Calculated properties

| Formula | Symmetry | Case | Theory | Remark | V/N [Å^3/atom] |
|---|---|---|---|---|---|
| TlCl2Br | Cm | at 3 GPa | r2SCAN+rVV10 | - | 25.7 |
| Sn2GeSi | Pmm2 | at 0.5 GPa | PET-OMat-S (machine-learned potential) | - | 28.5 |
| CrNi₅ | F-43m | - | r2SCAN+rVV10 | not the ground state | 11.5 |
| LiAl₂BiO₆ | R3 | - | DFT-r2SCAN | - | 9.9 |